First-principles data

Within r2SCAN+rVV10, Bi3Eu4 (I-43d) is found to have a mean Bader atomic volume of europium of 23.0 Å3 and a mean Bader atomic volume of bismuth of 48.0 Å3.
NaCl-type gadolinium monosulfide was studied in r²SCAN, where its interband ε2 at 0.5 eV equals 16, its interband ε2 at 0.75 eV equals 18, its interband ε2 at 1 eV equals 31, its interband ε2 at 1.25 eV equals 15, its interband ε2 at 1.5 eV equals 15 and its interband ε2 at 2 eV equals 4.6.
Within r²SCAN, ordered W0.5Mo0.5 (P4/nmm) is found to have a W 5d partial density of states at the Fermi level per eV per W atom of 0.41 and a Mo 4d partial density of states at the Fermi level per eV per Mo atom of 0.45.
AlAg (P-6m2) was studied in r²SCAN, where its n(Ag 4d) per atom summed over filled states equals 9.8, its centroid of the occupied Ag 4d PDOS (EF = 0) equals -5.98 eV, its n(Al 3p) per atom summed over filled states equals 2.4 and its centroid of the occupied Al 3p PDOS (EF = 0) equals -4.31 eV.
Within r²SCAN, AuTi4GeC2 (P-6m2) is found to have a 400–700 nm absorption cross section per volume of a sphere in water in the small-particle limit of 14 μm²/μm³ and a 700–1350 nm absorption cross section per volume of a sphere in water in the small-particle limit of 5.3 μm²/μm³.
Au2PuSi2 (I4/mmm) was studied in r²SCAN, where its DOS at EF equals 0.68 per eV per atom.
Within r2SCAN+rVV10, PbSHBr (C2/m) is found to have a H–S nearest-neighbor distance of 1.35 Å, a Pb–S nearest-neighbor distance of 2.81 Å and a H–Br nearest-neighbor distance of 2.94 Å.
rhombohedral cadmium uranate was studied in r²SCAN, where its n(Cd 4d) per atom summed over filled states equals 10, its barycentre of the filled part of the Cd 4d band referenced to the valence band edge Ev equals -6.32 eV, its n(U 6d) per atom summed over filled states equals 1.6, its barycentre of the filled part of the U 6d band referenced to the valence band edge Ev equals -3.48 eV, its n(U 5f) per atom summed over filled states equals 2.5 and its barycentre of the filled part of the U 5f band referenced to the valence band edge Ev equals -1.60 eV.
Within r2SCAN shifted to the HSE06 gap, Cu3LiO2 (Ibam) is found to have a refractive index along the a axis at 589 nm of 2.72, a b-axis refractive index at 589 nm of 2.89 and a real part of the refractive index for E ∥ c at 589 nm of 3.04.
Cu5Pt6Rh (Immm) was studied in r²SCAN, where its n(Rh 4d) per atom summed over filled states equals 8.2, its centroid of the occupied Rh 4d PDOS (EF = 0) equals -2.72 eV, its n(Pt 5d) per atom summed over filled states equals 9.1, its centroid of the occupied Pt 5d PDOS (EF = 0) equals -3.28 eV, its n(Cu 3d) per atom summed over filled states equals 9.7 and its centroid of the occupied Cu 3d PDOS (EF = 0) equals -2.47 eV.
Within r²SCAN, thortveitite-type magnesium pyroarsenate is found to have a valence-band separation Ev1 − Ev2 of 0.11 eV.
Within r²SCAN, ZnAlSn (P4/nmm) is found to have a bare plasma frequency ωpl of 9.34 eV, a root-mean-square Fermi velocity of 13.2 ×10⁵ m/s, a resistivity–mean free path product (ρλ) of 7.78 ×10⁻¹⁶ Ω m², a lowest Drude plasma frequency of 9.21 eV, a maximum plasma frequency of 9.41 eV and a figure of merit ρλ along the optimal transport axis of 7.61 ×10⁻¹⁶ Ω m².
Within r2SCAN+U+rVV10, MoAg3I2Br6 (C2/m) is found to have a mean atomic volume of 28.4 Å³ per atom.
Within HSE, PbTlF3 (R3c) is found to have a calculated energy gap of 4.72 eV.
Zr2YBa3O9 (P-3m1) was studied in r²SCAN, where its E_form equals -3.38 eV/atom.
Ga4Cr2O9 (P-3c1) was studied in r2SCAN+U, where its average Bader charge of Ga equals 2.00 e, its average Bader charge of Cr equals 1.87 e and its average Bader charge of O equals -1.31 e.
Within r²SCAN, W5Ti2 (R-3m) is found to have a W–W nearest-neighbor distance of 2.66 Å and a Ti–W nearest-neighbor distance of 2.71 Å.
La7TcBr12 (R-3) was studied in r2SCAN+rVV10, where its m*h,∥c equals 0.21 mₑ.
Al2Pd3Sr (P6/mmm) was studied in r²SCAN, where its worst-axis ρ0λ equals 64.0 ×10⁻¹⁶ Ω m².
Sr4PCl5 (Immm) was studied in r2SCAN+rVV10 shifted to the HSE06 gap, where its calculated absorption onset energy minus bandgap equals 0.02 eV, its absorption threshold for vertical transitions at α = 10 μm⁻¹ equals 3.72 eV, its optical absorption coefficient for vertical transitions at a wavelength of 589 nm equals 0.00 per μm and its ideal solar cell efficiency η (thickness L = 0.5 μm, direct absorption) equals 8.5 %.
MgPb2O5 (Cmcm) was studied in HSE, where its calculated smallest valence-to-conduction band separation at the same k-point equals 1.76 eV, its calculated Eg (with SOC) equals 1.46 eV and its calculated smallest same-k valence-to-conduction gap with SOC equals 1.77 eV.
AuTeBr8 (P-1) was studied in HSE, where its calculated smallest valence-to-conduction band separation at the same k-point equals 1.84 eV, its calculated Eg (with SOC) equals 1.78 eV and its calculated smallest same-k valence-to-conduction gap with SOC equals 1.79 eV.
Mg3Fe3As4O16 (P21/c) was studied in r2SCAN+U shifted to the HSE06 gap, where its long-wavelength refractive index equals 1.77, its optical dielectric constant equals 3.15, its index of refraction n for 589 nm light equals 1.80, its static electronic birefringence equals 0.032, its birefringence Δn at 589 nm equals 0.035 and its V-number equals 37.
Within r2SCAN shifted to the HSE06 gap, PdCuP2O7 (C2/c) is found to have a n(589 nm) nearly ⊥ ab of 1.83, a b-axis refractive index at 589 nm of 1.84 and a refractive index at 589 nm in a direction 7° from the a axis of 1.93.